[HSE06 on r2SCAN geometries] amorphous InGaZnO4, In atom (bonded to 5 O; 3.77 Å from the defect) at interstitial H (charge +1; as a hydroxyl; nearest metals In at 2.5 Å, Ga at 2.6 Å, Ga at 2.7 Å, Zn at 2.7 Å and In at 3.0 Å) (remark: such values missed their lab check, which had only other elements; a learned potential made the glass): ¹¹⁵In quadrupolar coupling constant C_Q = -277 MHz